Simulation summary

r2SCAN run on hexagonal Ta2N (space group P-31m), dilute P dopant (remark: it replaces N; with a chemical potential of -3.08 eV for the replaced atom) finished: heat of solution from its element = 0.24 eV